AlN(10-10) with 1 ML NH2 atop surface Al and 1 ML H atop surface N (one per site), band of the rock of NH2 bonded to Al (mixed with the Al-N stretch of NH2 bonded to Al; motion of the slab's own bonds; 7 modes per cell) at the reacting site before the step N-H* + HfCl4 → N-HfCl3* + HCl, 0.9 nm² per periodic cell | HSE06-D3(BJ) (remark: not checked against measurements) | surface-normal component of the infrared intensity per cell 82 km/mol
gaseous GeH3(vinyl), name: vinylgermane | B2GP-PLYP-D3(BJ)//ωB97X-D3(BJ) (remark: not checked against measurements) | vertical ionization potential 10.22 eV | IE_ad 9.61 eV
the reaction SiBr2Cl* → SiBr2* + Cl* on Si-terminated TiSi(210) (axes b < c < a) | rev-vdW-DF2 (remark: not checked against measurements) | reaction energy with each species adsorbed separately -0.18 eV
loss of one H atom from adsorbed CH2C to the Si/Ti-terminated Ti5Si3(0001) surface, leaving CHC* and H* | harmonic transition-state theory on rev-vdW-DF2 (remark: this method missed its lab check on barriers; the program warned about an electronic state) | log10 k_fwd (s⁻¹) at 200 °C 10.3 | log10 k_fwd (s⁻¹) at 300 °C 10.7 | log10 k_fwd (s⁻¹) at 400 °C 11.0 | log10 kb (s⁻¹ per site, unit coverages) at 300 °C -4.7
L12 Ag3Mg (space group Pm-3m), no grain boundaries, completely diffuse surface scattering, orientation average | PBEsol + a Boltzmann size-effect model (remark: not checked against measurements; its bulk resistivity comes from a calculation that missed its lab check) | thin-film resistivity at 295 K and 5 nm thickness 10.4 μΩ cm | thin-film resistivity at 295 K and 10 nm thickness 6.94 μΩ cm | thin-film resistivity at 295 K and 20 nm thickness 5.02 μΩ cm | thin-film resistivity at 295 K and 50 nm thickness 3.75 μΩ cm
the gas-phase reaction AlH2Br → AlBr + H2 | transition-state theory on ωB97M-V//PBE0-D3(BJ) with Lindemann falloff (remark: this method missed its lab check on main-group rates; the program warned about an electronic state) | log10 k (s⁻¹) at 300 °C in 100 Pa N2 -17.0
amorphous InGaZnO4 with a low mass density of 4.75 g cm⁻³, O atom (bonded to 1 In and 2 Ga; 3.03 Å from the defect) at an O vacancy holding two H (charge +2; as one H on metal and a hydroxyl; the missing O was bonded to 2 In and 1 Zn; nearest metals In at 2.0 Å, Zn at 2.5 Å, Zn at 2.8 Å, Zn at 3.7 Å and Ga at 4.0 Å) | r²SCAN (remark: such values missed their lab check; a learned potential made the glass; includes a lasting rearrangement of the glass) | ¹⁷O C_Q 4.58 MHz | electric-field-gradient (EFG) asymmetry η 0.28
Si(SiH3)3-Cl + H2O (aqueous Si-Cl cleavage assisted by NH3, cluster model of halogen-etched Si), with 3 extra explicit water molecules and 1 M etchant, via an associative route | PBE0-D3(BJ)/SMD//B3LYP-D4 (remark: this method missed its lab check; the change with temperature is unreliable; rough, as its top isn't a saddle) | log₁₀(k_TST/s⁻¹) per bond (80 °C, [etchant] = 1 M) 6.6
In-Ga-Zn oxide (amorphous, 1:3:2 metal atomic ratio), O atom (neighbours Ga at 1.85 Å (which has 4 O), Zn at 1.90 Å (4 O), Ga at 2.09 Å (5 O); 3.48 Å from the defect) at an O vacancy (charge +2; the missing O was bonded to 3 Ga; nearest metals Ga at 1.7 Å, Ga at 1.9 Å, Zn at 3.1 Å, Zn at 3.3 Å and Ga at 3.4 Å), 1 eV broadening, energies calibrated against the measured ZnO peak | r2SCAN with half a core hole (remark: not checked against measurements; a learned potential made the glass; includes a lasting rearrangement of the glass) | O K-edge absorption cross section at the 1st of 3 peaks 0.90 Mb | O K-edge absorption cross section at the 2nd of 3 peaks 1.18 Mb | maximum cross-section of the 3rd of 3 peaks in the O K-edge absorption spectrum 0.52 Mb
boundary diffusion of Cu in hcp Ru along the (11-24)[1-100] symmetric tilt boundary | GGA-PBEsol (remark: the same calculation in r2SCAN missed its lab check) | Ea along [1-100], with any defect formation energy included 2.77 eV | Ea along [22-4-3], with any defect formation energy included 2.42 eV | activation energy difference relative to bulk diffusion, along the easiest direction -2.60 eV | activation energy of the triple product sδD_gb minus that of bulk diffusion (easiest direction) -3.18 eV
In-Ga-Zn oxide (amorphous, 1:1:4 metal atomic ratio), O atom (bonded to 1 In, 1 Ga and 2 Zn at 1.87 to 2.17 Å), quenched, defect-free, sample ID 2 | LAK on r2SCAN geometries (remark: such values missed their lab check; a learned potential made the glass) | ¹⁷O C_Q 2.16 MHz
normal Si-O bond near the interface of a-SiO2 on a-InGaZnO4, 0.4 Å into the amorphous InGaZnO4 from interface 1, total charge 0, reaction: Si-O + H2 → Si-H + H-O | r2SCAN+rVV10 (remark: one path at one site in one model; not checked against measurements) | IS energy referenced to the separated reactants, neutral site and gas-phase H2 0.89 eV | relative energy of the transition state (zero: separated neutral site and H2 gas molecule) 2.63 eV | formation energy of the final state from the neutral site and gas-phase H2 0.81 eV
gas-phase bond fission of ZnHI yielding ZnH + I | B2GP-PLYP-D3(BJ)//ωB97X-D3(BJ) (remark: not checked against measurements) | bond strength (BDE, 0 K) 3.39 eV
gas-phase dissociation Ru(Me-amd)⁺ → Ru + Me-amd⁺ (rearranged), Me-amd: N,N'-dimethylacetamidinato | ωB97M-V//ωB97X-D3(BJ) (remark: not checked against measurements; an atom's spin-orbit lowering may be too small) | fragmentation energy at 0 K 5.40 eV
the reaction CH3CH2O* → CH3CHO* + H* on Mo(110) | optB88-vdW//rev-vdW-DF2 (remark: not checked against measurements) | reaction energy with each species adsorbed separately -0.01 eV
Sc-doped polar orthorhombic ZrO2 (Pca2₁) with Sc on 6.25% of cation sites and charge-compensating vacancies on 1.56% of O sites, (001) layer, +3% biaxial strain, one quasi-random Zr30Sc2O63 structure, lowest polarization-inversion path found with no constraint on the path, 32 formula units | HSE06 on r2SCAN+rVV10 geometries | theoretical electronic band gap (at the transition state) 5.1 eV
the gas-phase dissociative ionization e⁻ + Mo(NtBu)2(NH2) → Mo(NtBu)2 + NH2⁺ + 2 e⁻ | PBE0-D3(BJ)//ωB97X-D3(BJ) (remark: not checked against measurements; a ground state's spin is unsure) | thermodynamic threshold energy at 0 K 15.07 eV
GaP, interstitial gallium (Ga_i), charge 0, spin 1/2, about Cs symmetry, nucleus: Ga with 4 P at 2.33 to 2.38 Å, 2.93 Å from the atom with the most spin | r2SCAN on HSE06 geometries (remark: this charge is never the stable one; the state is in doubt) | net unpaired spin inside the atomic Voronoi polyhedron 0.019 electrons
splitting of RhCl(CO)* into RhCl* and CO* on the (111) face of rhodium with preadsorbed nitrogen at 6.0 × 10¹⁴ cm⁻², slab cell with a surface area of 1.01 nm² | harmonic transition-state theory on optB88-vdW//rev-vdW-DF2 (remark: the same calculation in rev-vdW-DF2 missed its lab check on clean surfaces' barriers; the layer has a lower arrangement that the search missed; the barrier may be too high, as the path starts above the reactants' lowest state; the layer rearranges into a higher form than its reference, and a lower one may exist) | log10 k_fwd (s⁻¹) at 200 °C 3.9 | log10 k_fwd (s⁻¹) at 300 °C 5.3 | log10 k_fwd (s⁻¹) at 400 °C 6.3 | log10 kb (s⁻¹ per site, unit coverages) at 300 °C 4.8
reaction Cu(acac)2* → Cu(CH3C(O)CHC(CH2)O)(acac)* + H* on Al-terminated θ-CuAl2(001), acac: acetylacetonate | harmonic transition-state theory on rev-vdW-DF2 (remark: this method missed its lab check on barriers; the surface itself rearranges; a bond is so stretched that an adsorbate may be little more than its pieces; it probably has a faster way to split) | log10 kb (s⁻¹ per site, unit coverages) at 300 °C 0.7
the gas-phase ion-pair formation e⁻ + SiH(OMe) → Si(OMe)⁺ + H⁻ + e⁻ | PBE0-D3(BJ)//ωB97X-D3(BJ) (remark: not checked against measurements) | thermodynamic threshold energy at 0 K 8.78 eV
amorphous Al2O3 with 7.2 OH per 100 Å² of surface, reaction PH3 → PH2* + H*, cell footprint 1.11 nm², gas pressure set to 10 Pa | transition-state theory on rev-vdW-DF2//r2SCAN+rVV10 (remark: this method missed its lab check on sticking probabilities; includes a surface proton's move; one patch of a glass that a learned potential made; the product can fall back, so it assumes a further step that takes 1 s; the slab has a lower form; with estimated vibrations) | log10 of the net turnover frequency in s⁻¹ at 150 °C, neglecting competing reactions -27.7 | log10 of the net turnover frequency in s⁻¹ at 250 °C, neglecting competing reactions -24.5 | log10 of the net turnover frequency in s⁻¹ at 350 °C, neglecting competing reactions -22.2 | log10 of the net turnover frequency in s⁻¹ at 450 °C, neglecting competing reactions -20.6
BN (space group F-43m), (111) intrinsic stacking fault, 2% biaxial tensile strain in the plane, periodic repeat of 48 Å | r²SCAN (remark: not checked against measurements; a shift away from the gap comes only from the repetition) | theoretical band gap reduction -0.038 eV | VBM shift relative to the perfect crystal -0.006 eV | ΔEc relative to the perfect crystal (positive = higher in energy) 0.032 eV
diamond cubic Si (space group Fd-3m), Zn on Si's site next to interstitial Na, in its lowest form at each charge | HSE | V_rel (q = 0) 17.5 Å³ | min. slope of formation energy vs. (001) biaxial tensile strain across orientational variants of the defect, charge 0 -143 meV/% | biaxial strain coefficient of the defect formation energy ((001) plane, tensile positive), highest value over all orientations, charge state 0 -131 meV/% | rate of change of the formation energy with uniaxial-stress tensile strain along [110], q = 0, lowest value over orientations -86 meV/% | strain derivative of the defect formation energy for uniaxial stress along [110] (tensile strain positive), charge state 0, maximum over defect orientations -36 meV/%
OSG network (SiCOH) of composition Si32C16O48H32 whose bridging units are 25% CH2, reaction Si-O + NH3 → Si-NH2 + H-O of one molecule with one Si-O bond, for cleavage of one 1.62 Å bond selected for a low transition-state energy, where the attacked Si has 4 O neighbors and the departing O has 2 Si neighbors, with an Si–O–Si angle of 135° | rev-vdW-DF2 on r2SCAN+rVV10 geometries (remark: barely checked against measurements; the glass is a bond-switching model; probably about 0.2 eV too low, to judge by coupled cluster on molecules) | transition-state energy relative to the gas-phase molecule and pristine glass 1.11 eV | Ea (from the molecule's lowest state next to the bond) 1.26 eV
freestanding (100)-oriented tetragonal ZrO2 (P42/nmc) thin film with a thickness of 8 cation layers, 3.6 × 3.6 × 5.2 Å cell setting, surface peroxide formed by adding 1 O per face per 37 Å² cell | r2SCAN on r2SCAN+rVV10 geometries (remark: not checked against measurements; it may have no barrier to the lower form; only metastable) | specific surface energy (mean of both faces, relative to the crystal and free O2 at 0 K) 1.6 J/m2 | E − E_ref (ref.: bulk monoclinic P21/c with isolated O2 at 0 K) 559.9 meV per cation | absolute vacuum-level difference between the two surfaces 0.00 eV
Ge(111) terminated with one Cl per outermost Ge atom, etch step H(g) → H (on its neighbour Ge), with none of the surface's bonds parted (the first reaction of H• near the Ge-Ge back bond of (*Ge)3GeCl), 1.25 nm² slab cell | HSE06-D3(BJ)//r2SCAN+rVV10 with a ωB97M-V cluster correction (remark: r2SCAN+rVV10 missed its lab check on barriers; a lower path may exist; another bond may react more easily; semilocal DFT tends to lower or remove radicals' barriers; the saddle may be that of another motion) | activation energy Ea, referenced to the adsorbed state 0.21 eV | TS energy relative to separated reactants 0.21 eV | max_(i<j) (Ej − Ei) along the reaction path 0.21 eV
isolated neutral Cr–Pd diatomic system, μ < 0 if Pd is δ−, lowest-energy electronic solution found | scalar-relativistic r2SCAN | μ at 2 Å separation -1.08 D | μ at 2.2 Å separation -1.32 D
reaction Ru(acac)2* → Ru(acac)* + acac* on Ru/Si-terminated CsCl-type RuSi(110), acac: acetylacetonate | optB88-vdW//rev-vdW-DF2 (remark: this method puts whole depositions too far uphill) | reaction energy with each species adsorbed separately 0.32 eV
the gas-phase reaction SiI3N(C(CH3)(NCH3))(CH3) → SiIN(C(CH3)(NCH3))(CH3) + I2 | ωB97M(2)//PBE0-D3(BJ) (remark: not checked against measurements) | reaction enthalpy at 298 K 247.8 kJ mol⁻¹
SnCa (space group Cmcm), geometry optimized at the r²SCAN level, axis convention c < a < b | r2SCAN + Boltzmann transport with a constant mean free path (remark: this method missed its lab check) | apparent carrier concentration from the magnitude of the mean Hall coefficient at 295 K 0.848 ×10²² cm⁻³ | μH(295 K) per nm of mean free path 2.32 cm2/V·s
the aqueous equilibrium [NbO(OH)3(H2O)2] + Cl⁻ + H⁺ ⇌ [NbOCl(OH)2(H2O)2] + H2O | ωB97M-V/SMD//B3LYP-D4 with 12 explicit outer waters plus a DLPNO-CCSD(T) correction found without them (remark: not checked against measurements, and ωB97M-V/SMD's mean absolute error on binding constants is 1.8 log units) | base-10 logarithm of the equilibrium constant at 25 °C 1.3